DFT results

tetragonal AgCd$_{2}$GaTe$_{4}$ (silver cadmium gallium telluride) [I$\bar{4}$2m], (001) in-plane biaxial strain of +1% | MS1 | calculated energy band gap: 0.60 eV
monoclinic Pb$_{3}$STe$_{2}$ [C2/m] | LDA | calculated energy band gap: 0.35 eV